compound & symmetry & theory & E_f [eV/atom] \\
\hline
cesium hexafluorohafnate & P-3m1, no. 164 & DFT-r2SCAN & -3.72 \\
AcPtP & P2_13, no. 198 & DFT-r2SCAN & -1.39 \\